Computed values

When VPbN2F2 (Pm) (on the lattice of HfVN2F2) is calculated with GGA-PBEsol, the mean distance to the closest neighbouring atom is 1.942 Å and the mean Pb-site bond distance (CN = 6) is 2.290 Å.